Mg2Cd2ZnS5 in Cm was studied in SevenNet-l3i5 (machine-learned potential), where its bulk elastic modulus equals 56 GPa.